r²SCAN run on Pd5Cu6Au [Immm] finished: ΔH_f = -0.14 eV/atom
r²SCAN run on FrCuF5 [Immm] finished: ΔH_f = -1.88 eV/atom
r²SCAN+rVV10 run on Ba2UTaS6 [R-3m] finished: ΔH_f = -1.89 eV/atom
r²SCAN run on CaPd4In [F-43m] finished: ΔH_f = -0.57 eV/atom
r²SCAN+rVV10 run on CsKTl2I4 [P2/m] finished: ΔH_f = -1.20 eV/atom
r²SCAN run on MnFe14Ir [Cmmm] finished: ΔH_f = -0.02 eV/atom
r²SCAN run on Ca3Ni4Si4N3 [I4/mmm] finished: ΔH_f = -0.94 eV/atom
r²SCAN run on TbZnSn [P63/mmc] finished: ΔH_f = -0.70 eV/atom